{"formula": "AlNbIrTe5", "sg": "P21/m, monoclinic", "xc": "r²SCAN+rVV10", "volume [Å³ per atom]": 28.3}